DFT results

According to LDA, half-Heusler NbIrGe in F-43m (remark: without LO-TO splitting) has a highest zone-center phonon frequency of 224 cm-1.